Calculated properties

Q: What does r²SCAN+rVV10 with HSE06 band edges give for the SrS(100)/SrSe(100) heterojunction?
A: The ΔE_v (SrS relative to SrSe) is -0.781 eV and the ΔE_c (SrS relative to SrSe) is -0.304 eV.

Q: What does r²SCAN+rVV10 with HSE06 band edges give for Pm-3m CsBr(110) on Fm-3m MgSe(100), fit 2?
A: The ΔE_v (CsBr relative to MgSe) is -1.58 eV and the ΔE_c (CsBr relative to MgSe) is 1.45 eV.

Task: estimate the r²SCAN+rVV10 with HSE06 band edges result for F-43m ZnSe(110) on I-42d CuAlSe2(110).
Answer: ΔE_v (ZnSe relative to CuAlSe2) -0.479 eV and ΔE_c (ZnSe relative to CuAlSe2) -0.447 eV

Task: estimate the r²SCAN+rVV10 with HSE06 band edges result for the BaSnO3(100)/Ge(100) heterojunction.
Answer: ΔE_v (BaSnO3 relative to Ge) -3.07 eV and ΔE_c (BaSnO3 relative to Ge) -1.16 eV

Q: What does r²SCAN+rVV10 with HSE06 band edges give for the LaInO3(001)/InP(110) heterojunction?
A: The ΔE_v (LaInO3 relative to InP) is -1.63 eV and the ΔE_c (LaInO3 relative to InP) is 1.33 eV.

Q: What does r²SCAN+rVV10 with HSE06 band edges give for Pmc21 ScAlN2(010) [wurtzite (10-10)] on Pnna BiNbO4(110), fit 3?
A: The ΔE_v (ScAlN2 relative to BiNbO4) is 1.45 eV and the ΔE_c (ScAlN2 relative to BiNbO4) is 1.52 eV.

Task: estimate the r²SCAN+rVV10 with HSE06 band edges result for P-3m1 CaCd2As2(0001) on P63mc CdSe(0001)A.
Answer: ΔE_v (CaCd2As2 relative to CdSe) 1.27 eV and ΔE_c (CaCd2As2 relative to CdSe) 0.722 eV

Q: What does r²SCAN+rVV10 with HSE06 band edges give for the CuAlSe2(103)/MoSe2(0001) heterojunction, lattice match 2?
A: The ΔE_v (CuAlSe2 relative to MoSe2) is -0.522 eV and the ΔE_c (CuAlSe2 relative to MoSe2) is 0.386 eV.

Task: estimate the r²SCAN+rVV10 with HSE06 band edges result for Pnma GeSe(100) on Pnma MgB4(001), fit 2.
Answer: ΔE_v (GeSe relative to MgB4) -0.586 eV and ΔE_c (GeSe relative to MgB4) 0.0715 eV

Q: What does r²SCAN+rVV10 with HSE06 band edges give for the BaWO4(001)/BaO2(001) heterojunction?
A: The ΔE_v (BaWO4 relative to BaO2) is -1.74 eV and the ΔE_c (BaWO4 relative to BaO2) is 0.615 eV.

Q: What does r²SCAN+rVV10 with HSE06 band edges give for the Bi2Al4O9(010)/SrTiO3(110) heterojunction?
A: The ΔE_v (Bi2Al4O9 relative to SrTiO3) is -0.284 eV and the ΔE_c (Bi2Al4O9 relative to SrTiO3) is 0.240 eV.

Task: estimate the r²SCAN+rVV10 with HSE06 band edges result for the LuPO4(110)/BaSnO3(100) heterojunction.
Answer: ΔE_v (LuPO4 relative to BaSnO3) -1.05 eV and ΔE_c (LuPO4 relative to BaSnO3) 4.65 eV